Calculated properties

orthorhombic SnSi$_{2}$O$_{6}$ (space group C222), +3% equibiaxial strain in (001); PBEsol; mean atomic volume 16.6 Å3/atom
tetragonal CdMg$_{2}$PI$_{2}$Cl (space group P4/mmm), under uniaxial strain of -1% in the [001] direction; PBE; mean atomic volume 26.8 Å3/atom
trigonal magnesium cadmium copper oxide (MgCdCuO$_{3}$) (space group P3m1); MACE-MPA-0 (machine-learned potential); mean atomic volume 13.5 Å3/atom
SnZnO2 (space group P4mm), at 2 GPa; SevenNet-0+D3(BJ) (machine-learned potential); mean atomic volume 14.3 Å3/atom
trigonal GaAl$_{2}$P$_{2}$As (space group P3m1); PBE; mean atomic volume 21.7 Å3/atom
Tl2CO3 (space group P63/mcm); r²SCAN; mean atomic volume 16.6 Å3/atom
hexagonal tin germanide (SnGe) (space group P6$_{3}$/mmc), P = 6 GPa; PET-MAD-S 1.6 (machine-learned potential); mean atomic volume 22.3 Å3/atom
2H-YCuO2 (space group P63/mmc), at 3 GPa; PBE; mean atomic volume 15.2 Å3/atom